Simulation summary

Compound & Case & Theory & Remark & Result \\
\hline
clean (-111)-oriented monoclinic HfO2 surface & C atom (in C9H24HfN3; bonded to 3 H and C; C-C 1.52 Å) of the adsorbed product of the step Hf(NEtMe)4 → Hf(NEtMe)3* + NEtMe*, θ = 0.76 nm⁻² & PBEsol ΔSCF on r2SCAN+rVV10 geometries & its lab check passed, but had no case like this; the product may have lower forms & C 1s binding energy (referenced to the vacuum level of the adsorbate-free surface, calibrated to one measured line) 290.12 eV \\
clean NiSi(010) (Pnma setting, b the shortest axis) & C atom (in CF; bonded to F, and to 2 Si and Ni of the surface) of reacted CF2 (split into CF (on Ni and Si) and F (on Si)), θ = 0.89 nm⁻² & PBEsol ΔSCF on r2SCAN+rVV10 geometries & its lab check passed, but had no case like this; the thin slab distorts; the surface is metastable, as it has a lower form; other products may be lower & C 1s XPS peak position on a Fermi-referenced binding-energy scale calibrated with one measured line 284.57 eV \\
Si(100)-(2×1):H with H–Si–Si–H dimers & C atom (in C6H18N3Sn; bonded to 3 H and N; one of 6 alike) of reacted Sn(NMe2)4 (split into C6H18N3Sn (on Si) and C2H6N (on Si)), θ = 0.85 nm⁻² & r2SCAN ΔSCF on r2SCAN+rVV10 geometries & its lab check passed, but had no case like this; other products may be lower & C 1s binding energy (referenced to the vacuum level of the adsorbate-free surface, calibrated to one measured line) 290.07 eV \\
adsorbate-free W(110) & C atom (in CH3; bonded to 3 H, and to 3 W of the surface) of reacted SiMe2(NMe2)2 (split into C5H15N2Si (on W) and CH3 (on W)), θ = 0.88 nm⁻² & RPBE ΔSCF on r2SCAN+rVV10 geometries & its lab check passed, but had no case like this; other products may be lower & C 1s XPS peak position on a Fermi-referenced binding-energy scale calibrated with one measured line 284.56 eV \\
hydroxylated MgO(111), with 13.1 bridging OH per nm² & C atom (in C3H9Si; bonded to 3 H and Si; one of 3 alike) of the adsorbed product of the step O-H* + SiMe3(NMe2) → O-SiMe3* + HNMe2, coverage 1.09 per nm² & HSE06 ΔSCF on r2SCAN+rVV10 geometries & its lab check passed, but had no case like this; the product may have lower forms & C 1s binding energy (referenced to the vacuum level of the adsorbate-free surface, calibrated to one measured line) 287.97 eV \\
α-quartz SiO2(0001) surface at a geminal hydroxyl coverage of 9.7 nm⁻² & C atom (in C3H9Si; bonded to 3 H and Si; one of 3 alike) of the adsorbed product of the step O-H* + SiMe3(NMe2) → O-SiMe3* + HNMe2, θ = 0.70 nm⁻² & r2SCAN ΔSCF on r2SCAN+rVV10 geometries & its lab check passed, but had no case like this; the product may have lower forms & C 1s binding energy (referenced to the vacuum level of the adsorbate-free surface, calibrated to one measured line) 289.63 eV \\
(110) surface of molybdenum with a 2×1 superstructure of oxygen in threefold hollows at half-monolayer coverage & C atom (bonded to 2 H, C and Zn, and to Mo of the surface) of intact adsorbed ZnEt2, θ = 0.89 nm⁻² & r2SCAN ΔSCF on r2SCAN+rVV10 geometries & its lab check passed, but had no case like this; at best metastable, as a reacted form is lower & C 1s XPS peak position on a Fermi-referenced binding-energy scale calibrated with one measured line 283.29 eV \\
adsorbate-free Al(111) & C atom (bonded to 3 H and N; one of 8 alike) of intact adsorbed Hf(NMe2)4, θ = 0.91 nm⁻² & r2SCAN ΔSCF on r2SCAN+rVV10 geometries & its lab check passed, but had no case like this; the hole is probably overscreened in this small cell & C 1s XPS peak position on a Fermi-referenced binding-energy scale calibrated with one measured line 285.82 eV \\
bare RuAl (110) substrate & C atom (bonded to 3 H and Ga, and to Ru of the surface; one of 2 alike) of intact adsorbed GaMe3, θ = 1.00 nm⁻² & PBEsol ΔSCF on r2SCAN+rVV10 geometries & its lab check passed, but had no case like this; at best metastable, as a reacted form is lower & C 1s XPS peak position on a Fermi-referenced binding-energy scale calibrated with one measured line 283.45 eV \\
clean (100) facet of the cubic polymorph of TaN (distorted structure) & C atom (in C6H15NSi; bonded to 3 H and C; one of 4 alike) of reacted SiH3(NiPr2) (split into C6H16NSi (on N and Ta) and H (on Ta)), θ = 0.65 nm⁻² & r2SCAN ΔSCF on r2SCAN+rVV10 geometries & its lab check passed, but had no case like this; the thin slab distorts; the surface is metastable, as it has a lower form; the slab is probably too thin, so it may be 0.4 eV off; other products may be lower; the hole is probably overscreened in this small cell & C 1s XPS peak position on a Fermi-referenced binding-energy scale calibrated with one measured line 285.81 eV \\
hydroxylated wurtzite ZnO(0001), with 5.6 bridging OH per nm² & C atom (in C2H6Al; bonded to 3 H and Al; C-Al 1.96 Å) of reacted AlMe2Cl (split into C2H6Al (on O) and Cl (on Zn)), coverage 0.92 per nm² & r2SCAN ΔSCF on r2SCAN+rVV10 geometries & its lab check passed, but had no case like this; the slab has an unscreened polarization field; the slab's own field lowers the top's lines by roughly 0.2 eV against the substrate's; other products may be lower & C 1s binding energy (referenced to the vacuum level of the adsorbate-free surface, calibrated to one measured line) 286.30 eV \\
gaseous (tert-butylimido)tris(dimethylamido)tantalum (Ta(NtBu)(NMe2)3) & C atom (bonded to N and 3 C), gas phase, single molecule & RPBE ΔSCF on r2SCAN+rVV10 geometries & its lab check passed, but lacked some of these elements & C 1s core ionization energy (vacuum-level reference, calibrated using one measured peak) 290.82 eV; EB(C 1s) − EB(C 1s of C bonded to 4 H in gas-phase CH4) -0.02 eV \\
bare Ir(111) & C atom (in C2H6N; bonded to 3 H and N; one of 2 alike) of reacted ZrCp(NMe2)3 (split into C9H17N2Zr (on Ir) and C2H6N (on Ir)), coverage 0.98 per nm² & RPBE ΔSCF on r2SCAN+rVV10 geometries & its lab check passed, but had no case like this; other products may be lower & C 1s XPS peak position on a Fermi-referenced binding-energy scale calibrated with one measured line 285.06 eV \\
Ru(0001), with a quarter layer of O in hcp hollows (2×2) & C atom (bonded to H and 2 C; one of 5 alike) of intact adsorbed aniline, coverage 0.99 per nm² & r2SCAN ΔSCF on r2SCAN+rVV10 geometries & its lab check passed, but had no case like this & C 1s XPS peak position on a Fermi-referenced binding-energy scale calibrated with one measured line 284.34 eV \\
am-Al2O3 with a surface OH concentration of 7.2 per nm² & C atom (bonded to 3 H and N) of intact adsorbed MeNH2, θ = 0.90 nm⁻² & HSE06 ΔSCF on r2SCAN+rVV10 geometries & one small patch, and a learned potential made the glass; the surface is metastable, as it has a lower form & C 1s binding energy (referenced to the vacuum level of the adsorbate-free surface, calibrated to one measured line) 291.84 eV \\
fully oxygen-covered TiN(111), with the O adatoms extending the N sublattice and a third of them carrying H & C atom (in C6H19N2Si, which has no bond to the surface; bonded to 3 H and Si; C-Si 1.84 Å) of reacted SiMe2(NMe2)2 (turned into C6H19N2Si (with H from the slab, with no bond to the surface)), θ = 1.08 nm⁻² & PBEsol ΔSCF on r2SCAN+rVV10 geometries & its lab check passed, but had no case like this; an idealized termination; other products may be lower; the hole is probably overscreened in this small cell; a charge-transfer final state, so the main line may lie higher & C 1s XPS peak position on a Fermi-referenced binding-energy scale calibrated with one measured line 285.81 eV \\
gaseous tris(acetylacetonato)gallium (Ga(acac)3) & C atom (bonded to 3 H and C; one of 6 alike), gas phase, single molecule & PBEsol ΔSCF on r2SCAN+rVV10 geometries & its lab check passed, but lacked some of these elements & C 1s core ionization energy (vacuum-level reference, calibrated using one measured peak) 290.43 eV; EB(C 1s) − EB(C 1s of C bonded to 4 H in gas-phase CH4) -0.41 eV \\
bare a-InGaZnO4 surface & C atom (in C4H10Al; bonded to 2 H, C and Al; C-C 1.54 Å, C-Al 1.99 Å) of reacted AlEt3 (split into C4H10Al (on O) and C2H5 (on Ga)), θ = 0.86 nm⁻² & PBEsol ΔSCF on r2SCAN+rVV10 geometries & its lab check passed, but had no case like this; one small patch, and a learned potential made the glass; other products may be lower & C 1s binding energy (referenced to the vacuum level of the adsorbate-free surface, calibrated to one measured line) 288.96 eV \\
amorphous Si3N4 with 4.3 NH2 and 4.3 NH per nm² & C atom (in C9H10O2Ru; bonded to O and Ru) of reacted RuCpEt(CO)2 (inserted into a surface Si-N bond), coverage 0.86 per nm² & HSE06 ΔSCF on r2SCAN+rVV10 geometries & its lab check passed, but had no case like this; one small patch, and a learned potential made the glass; the surface is metastable, as it has a lower form; other products may be lower & C 1s binding energy (referenced to the vacuum level of the adsorbate-free surface, calibrated to one measured line) 290.46 eV \\
gaseous N,N'-diisopropyl-N'',N''-dimethylguanidine (Hguan) & C atom (bonded to H, N and 2 C; C-N 1.45 Å, C-C 1.52 to 1.53 Å), isolated molecule & r2SCAN ΔSCF on r2SCAN+rVV10 geometries & - & C 1s core ionization energy (vacuum-level reference, calibrated using one measured peak) 290.84 eV; EB(C 1s) − EB(C 1s of C bonded to 4 H in gas-phase CH4) 0.00 eV; initial-state component of the C 1s binding energy shift with respect to C coordinated by 4 H atoms in gaseous CH4 1.18 eV; C 1s core-level shift minus its initial-state part, relative to C bonded to 4 H in gas-phase CH4 -1.18 eV \\
bare CoSi2(111), ending in a Si-Co-Si trilayer & C atom (bonded to 3 H and N; one of 4 alike) of intact adsorbed Zr(NEtMe)4, coverage 0.91 per nm² & r2SCAN ΔSCF on r2SCAN+rVV10 geometries & its lab check passed, but had no case like this & C 1s XPS peak position on a Fermi-referenced binding-energy scale calibrated with one measured line 285.38 eV \\
hydroxylated monoclinic ZrO2(-111), with 4.5 bridging OH per nm² & C atom (in C6H17N2OZr; bonded to 3 H and N; one of 2 alike) of the adsorbed product of the step O-Zr(NEtMe)3* + H2O → O-Zr(NEtMe)2(OH)* + HNEtMe (earlier: Zr(NEtMe)4 binds at O-H and loses NEtMe as HNEtMe), coverage 0.75 per nm² & PBEsol ΔSCF on r2SCAN+rVV10 geometries & its lab check passed, but had no case like this; the product may have lower forms & C 1s binding energy (referenced to the vacuum level of the adsorbate-free surface, calibrated to one measured line) 290.11 eV \\
bare NiAl (110) substrate & C atom (in C4F4; bonded to 2 C, and to Ni and Al of the surface) of reacted hexafluorobutadiene (split into 2 × F (on Al) and C4F4 (on Al and Ni)), θ = 1.08 nm⁻² & RPBE ΔSCF on r2SCAN+rVV10 geometries & its lab check passed, but had no case like this; other products may be lower & C 1s XPS peak position on a Fermi-referenced binding-energy scale calibrated with one measured line 284.15 eV \\
adsorbate-free Cu(111) & C atom (in C5CrO5; bonded to O and Cr, and to Cu of the surface; one of 4 alike) of reacted Cr(CO)6 (split into C5CrO5 (on Cu) and CO (on Cu)), θ = 1.14 nm⁻² & r2SCAN ΔSCF on r2SCAN+rVV10 geometries & its lab check passed, but had no case like this; other products may be lower & C 1s XPS peak position on a Fermi-referenced binding-energy scale calibrated with one measured line 285.99 eV \\